First-principles data

* baddeleyite-type hafnium(IV) oxide, N substitutional on O neighboring an interstitial Cu atom, charge +1, spin 1/2, on the O site with 3 Hf at a mean 2.08 Å, about C1 symmetry, nucleus: O with 1 Cu at 1.95 Å and 3 Hf at 2.15 to 2.19 Å, 1.95 Å from the atom with the most spin, mean of 2 alike: HSE06 principal ¹⁷O hyperfine value (smallest in size) -31.0 MHz, principal ¹⁷O hyperfine value (middle in size) -31.3 MHz, principal ¹⁷O hyperfine value (largest in size) -83.8 MHz, core-polarization part of the isotropic ¹⁷O hyperfine coupling 14.1 MHz
* amorphous InZnO_x (In/Zn = 1/2), Zn atom (bonded to 4 O; 3.45 Å from the defect) at an O vacancy (charge 0; the missing O was bonded to 1 In and 3 Zn; nearest metals Zn at 1.6 Å, In at 1.6 Å, Zn at 2.2 Å, Zn at 2.8 Å and In at 3.3 Å): r2SCAN (remark: such values missed their lab check; a learned potential made the glass; it may ionize in a larger cell; the sign means little, as η is near 1) quadrupole coupling C_Q of ⁶⁷Zn -9.9 MHz, field-gradient asymmetry η 0.92
* vacant Si site near the interface of SiO2 on 4H-SiC(1-100), 4-fold C-coordinated site in 4H-SiC, 5.6 Å away from interface 2: HSE06 (remark: one site in one model; one charge is only metastable; this method missed its lab check) vertical level above valence band of 4H-SiC (charge -3 to -4) 3.77 eV, relaxation energy after the vertical transition (charge -3 to -4) 0.42 eV, vertical level above valence band of 4H-SiC (charge -4 to -3) 2.96 eV, relaxation energy after the vertical transition (charge -4 to -3) 0.39 eV, mass-weighted displacement ΔQ between the charge states (-3/-4) 0.9 amu^½ Å
* the reaction N2H4* → NH2NH* + H* on Ru(10-15) precovered with 1.8 PhEt per nm², 1.69 nm² cell, PhEt: ethylbenzene: optB88-vdW//rev-vdW-DF2 (remark: not checked against measurements) reaction energy (each species adsorbed separately) -0.76 eV
* shorted capacitor of tetragonal (P4mm) PbTiO3 (001) on SrO-ended SrRuO3(001) and under Pd(001), 17 cation planes, TiO2-terminated, cubic perovskite SrRuO3 and fcc Pd electrodes strained to the film, abrupt single-domain model, P down, away from the top interface: r²SCAN+rVV10 (remark: not checked against measurements; carriers spilled into the film in r2SCAN+rVV10, so barriers and fields reflect a pinned band edge, not the interface) out-of-plane polarization in the film's middle as a share of the bulk's 75 %
* a-InGaZnO (In:Ga:Zn = 3:2:1), O atom (bonded to 2 In and 1 Ga; 2.18 Å from the defect) at interstitial H (charge -1; as a hydroxyl; nearest metals Ga at 2.5 Å, In at 2.6 Å, Zn at 2.6 Å, Zn at 3.0 Å and In at 3.1 Å): LAK on r²SCAN geometries (remark: such values missed their lab check; a learned potential made the glass; it may ionize in a larger cell; metals trap two of the electrons, and in HSE06 such forms are almost never as stable as charge +1; includes a lasting rearrangement of the glass) quadrupole coupling C_Q of ¹⁷O 4.46 MHz
* C (Fd-3m), B on C's site next to interstitial H, net spin 0 μB at charge 0 and 1 μB at charge -1: DD-r²SCAN (remark: the pair isn't bound at some charges; from an extrapolated curve; such values missed their lab check) relaxation energy (charge -1, from the geometry of charge 0) 2.94 eV
* Ti (P63/mmc), interstitial Cl, most stable site, Cl next to 6 Ti, Cl taken from HCl with release of H2: RPBE on rescaled r²SCAN geometries (remark: not checked against measurements) solution energy (without zero-point energy) 0.90 eV, solution energy (with zero-point energy from r2SCAN) 0.92 eV
* a single H adatom on Zn(0001): transition-state theory on r²SCAN+rVV10 (remark: this method missed its lab check on barriers) rate per path of hopping in the easiest direction (25 °C) 2.3e+11 s⁻¹, rate per path of hopping in the easiest direction (100 °C) 4.6e+11 s⁻¹
* the aqueous cleavage of the Y-O bond of Y(OH)F(H2O)-OY(OH)2(H2O) (a cluster model of Y2O3) by acid hydrolysis with H3O⁺, 3 further explicit waters, etchant at 1 mol/L, hydrolysis: PBE0-D3(BJ)/SMD//B3LYP-D4 (remark: this method missed its lab check; the change with temperature is unreliable; the metal has fewer neighbors than in many solids, so may react far more easily than its film; the metal may hold too few waters; ωB97M-V's barriers on metals are below measured ones; forms with a further bridge, which can be much lower, were left out) log10 of the Eyring rate per bond in s⁻¹ (80 °C, 1 mol/L of etchant) 6.6, log10 of the Eyring rate per bond in s⁻¹ (160 °C, 1 mol/L of etchant) 7.5
* GaAs (gallium monoarsenide), interstitial W atom, total spin moment of 1 μB in the +1 charge state and 0 μB in the 0 charge state: r2SCAN mass-weighted displacement ΔQ between the charge states (+1/0) 2.98 amu^½ Å, largest displacement of an atom between the charge states (+1/0) 0.16 Å
* AlH2(C2H5) + H2 → AlH3 + C2H6 protolysis transition state in the gas phase, along the singlet reaction coordinate: ωB97X-D3(BJ) H-C distance (forming bond) 1.49 Å, H-C Mayer bond order (forming bond) 0.27
* amorphous InGaZnO4 with an areal OH density of 6.9 groups/nm², reaction O-SnBr3* + H2O → O-SnBr2(OH)* + HBr (co-reactant's ligand exchange; following O-H* + SnBr4 → O-SnBr3* + HBr; the grafted Sn is bonded to three O of the surface), periodic surface cell, 1.16 nm²: ωB97M-V//r²SCAN+rVV10 (remark: not checked against measurements; one patch of a glass that a learned potential made) adsorption energy before reaction (negative if bound) -1.08 eV, reaction energy (from the separated reactants to the separated products, at the best site found) 0.32 eV
* an extra Ag atom in amorphous LaAlO3, mean over cells' lowest sites: HSE06 on r²SCAN geometries (remark: not checked against measurements; a learned potential made the glass) transition level above valence band (+1/-1) 3.81 eV
* gas-phase electron-impact dissociative ionization Pd(O2CH)2 + e⁻ → O2CH⁺ (rearranged) + Pd(O2CH) + 2e⁻: CCSD(T)//ωB97X-D3(BJ) (remark: not checked against measurements) thermochemical threshold energy at 0 K 11.08 eV
* Tb:Hf0.5Zr0.5O2 in the antipolar Pbca phase, 6.25 cation% Tb, with compensating V_O on 1.56% of O sites, σ = 0, single SQS configuration, Hf15Zr15Tb2O63: r²SCAN+rVV10 effective coordination number of Tb 6.4, mean bond length of Tb 2.278 Å, effective coordination number of Hf 6.8, mean bond length of Hf 2.133 Å, effective coordination number of Zr 6.7, mean bond length of Zr 2.146 Å